[rev-vdW-DF2] Ru(EtCp)2 adsorbed on Ru(0001) precovered with 7.5 NH per nm², lateral cell area: 1.59 nm²: length of the longest C-C bond within the adsorbed species = 1.53 angstrom, d_max(Ru-C) within the adsorbate = 2.21 angstrom